First-principles data

Calculations on C_O defect near the interface between amorphous SiO2 and the amorphous InGaZnO4 beneath it (5.4 Å into the amorphous InGaZnO4 from interface 1) with DFT-HSE06 (remark: one site in one model; one charge is only metastable; the glass itself may hold the carrier; includes a wider rearrangement of the stack; an unsure charge correction; its depth differs with its charge; this method missed its lab check) yield a thermodynamic transition level ε(+4/+3) relative to the valence band maximum of amorphous InGaZnO4 of 3.60 eV and a thermodynamic transition level ε(+4/+2) relative to the valence band maximum of amorphous InGaZnO4 of 2.86 eV.